PBEsol+SOC predicts that VNi2Si3 (space group P-4m2) (remark: doubtful: the average over energy may be far from the value at the Fermi level itself, and can even change the other way) has an electronic DOS in a window of about ±0.4 eV centered on the Fermi energy of 0.654 states/eV per atom.
DFT (r2SCAN) predicts that an Ag dopant on an In site in Zr3ZnIn2 (space group P4/mmm) (1 in 18) has an electronic DOS in a window of about ±0.4 eV centered on the Fermi energy of 0.726 states/eV per atom.